First-principles data

[HSE06] hydrogen interstitial (H_i) in the vicinity of the SiO2–4H-SiC(1-100) interface, 0.9 Å into the amorphous SiO2 from interface 1, bonded to 1 O at charge +1, bonded to 1 O at charge -1 (remark: one site in one model; a metastable level; the H stays a proton, with its electrons on the stack's own atoms; this method missed its lab check): vertical transition level for charge 0 to -1 above the VBM of 4H-SiC = 2.88 eV, reorganization energy in the final charge state, q = 0 → -1 = 1.22 eV, vertical transition level for charge -1 to 0 above the VBM of 4H-SiC = 0.90 eV, reorganization energy in the final charge state, q = -1 → 0 = 0.76 eV, total mass-weighted displacement, 0/-1 = 3.5 amu^½ Å